DFT results

formula  case  theory  remark  electric-field-induced polarisation at 1 MV/cm along the softer of the two film-normal directions [μC/cm²]  energy-storage density W at 1 MV/cm normal to the film in the softer sense [J/cm³]
perovskite SrTiO$_{3}$ with 1 Sr replaced by La and 1 Ti by Al in a supercell of 4 formula units  most stable ordering in the search, (110) layer under +2% equibiaxial strain, P1 phase, a ≤ b along the pseudocubic axes, evaluated for one domain at constant strain and 0 K  r2SCAN+rVV10 with PBEsol's Born charges and ε∞  this method missed its lab check; functionals disagree on how polar it is; for one orientation of the dopants; seems to include a switch that may be irreversible; the cell is polar, so this may be a frozen ferroelectric's response; r2SCAN+rVV10 missed a lab check of how strain shifts anatase's soft mode; omits the quantum motion that keeps real SrTiO3 non-polar  14.38  3.79
TiO$_{2}$ in the rutile structure with Al on 2 of the Ti sites and 1 O site left vacant in 8 formula units  lowest-energy configuration found, (110) film under 0% biaxial strain, space group Cm, ideal rutile axes with a ≤ b, single domain at 0 K and constant strain  GGA-PBEsol  the same calculation in r2SCAN+rVV10 missed its lab check; r2SCAN+rVV10 missed a lab check of how strain shifts anatase's soft mode; undoped rutile TiO2 comes out much too soft  2.58  1.30
SrTiO$_{3}$ with the perovskite structure  film orientation: (110), biaxial strain: +0.5%, space group: P1, axes: pseudocubic with a ≤ b, single domain, temperature: 0 K, fixed strain  r2SCAN+rVV10 with PBEsol's Born charges and ε∞  this method missed its lab check; functionals disagree on how polar it is; seems to include a switch that may be irreversible; the cell is polar, so this may be a frozen ferroelectric's response; its symmetry isn't settled; r2SCAN+rVV10 missed a lab check of how strain shifts anatase's soft mode; omits the quantum motion that keeps real SrTiO3 non-polar  34.57  6.07
Zr-substituted perovskite SrTiO$_{3}$ (1 Zr on Ti sites per 4 formula units)  film orientation: (001), biaxial strain: -3%, space group: P4, axes: pseudocubic with a ≤ b, single domain, temperature: 0 K, fixed strain  GGA-PBEsol  the same calculation in r2SCAN+rVV10 missed its lab check; for one orientation of the dopants; the cell is polar, so this may be a frozen ferroelectric's response; r2SCAN+rVV10 missed a lab check of how strain shifts anatase's soft mode; omits the quantum motion that keeps real SrTiO3 non-polar  3.83  1.93